Within LAK, Mg4IrCu (I422) (remark: doubtful: it includes the strain energy of another functional's geometry) is found to have a formation energy of -0.29 eV/atom. Within vdW-DF2, CdHg3SSeTe2 (Cm, No. 8) is found to have a formation energy of -0.12 eV/atom. CaPd2AgZn2 (P-3m1, No. 164) was studied in r2SCAN+rVV10, where its formation energy equals -0.44 eV/atom. Within DFT (PBEsol), Ga7P2As4Sb (R3m, No. 160) is found to have a formation energy of -0.28 eV/atom. NiRhAl2 (P4/mmm, No. 123) was studied in BEEF-vdW, where its formation energy equals -0.84 eV/atom. Ti6InSn (P-6m2) was studied in SCAN+rVV10, where its formation energy equals -0.32 eV/atom. Within SevenNet-l3i5 (machine-learned potential), CuSnCl6 (R-3, No. 148) is found to have a formation energy of -0.72 eV/atom. ZrRuGa (P-62m) was studied in MS0, where its formation energy equals -0.75 eV/atom. Zr3Nb5Pd2 (Amm2, No. 38) was studied in r2SCAN meta-GGA, where its formation energy equals -0.10 eV/atom. Fr2CaZnI6 (P-3m1, No. 164) was studied in DFT (PBEsol), where its formation energy equals -1.43 eV/atom. Ga2Al2P3Sb (P3m1, No. 156) was studied in DFT (PBEsol), where its formation energy equals -0.35 eV/atom. Within r2SCAN meta-GGA, In3P2As (P3m1) is found to have a formation energy of -0.37 eV/atom. BaMgAsF (P4/nmm) was studied in r2SCAN+SOC, where its formation energy equals -2.33 eV/atom. Mo6CoCu (Pm-3, No. 200) was studied in r2SCAN meta-GGA (remark: doubtful: it includes the strain energy of another functional's geometry), where its formation energy equals 0.13 eV/atom. ZrRu6P4 (P-6m2, No. 187) was studied in PET-OMAD-S (machine-learned potential), where its formation energy equals -0.80 eV/atom. Within HSE06 hybrid DFT, Ba3Hf2TiO9 (P-3m1) is found to have a formation energy of -3.38 eV/atom.